DFT results

Formula; Space group; Functional; Remark; E − E(P63mc) [meV/atom]
ScAgNiGa intermetallic; P3̄m1; DFT-LDA; doubtful: it includes the strain energy of another functional's geometry; 3.54